Computed values

Formula & Symmetry & Functional & Result \\
\hline
Pd6In2P & P-62m & DFT (r2SCAN) & reflectance at 450 nm 53 %; reflectance at 550 nm 62 %; reflectance at 633 nm 59 %; reflectance at 650 nm 57 % \\
In2PdY5 & Pbam & DFT (r2SCAN) & Y 4d orbital occupancy per atom 1.9; centroid of the occupied Y 4d PDOS (E_F = 0) -1.62 eV; Pd 4d orbital occupancy per atom 9.2; centroid of the occupied Pd 4d PDOS (E_F = 0) -3.63 eV; In 5s orbital occupancy per atom 1.2; centroid of the occupied In 5s PDOS (E_F = 0) -5.68 eV \\
ZnHgSe2 & P-4m2 & r²SCAN+rVV10 & hole effective mass in the ab plane 0.50 m0; c-axis hole effective mass 0.63 m0 \\
CuPd9V2 & P4/mmm & DFT (r2SCAN) & largest sphere-integrated spin magnetisation 1.61 Bohr magnetons \\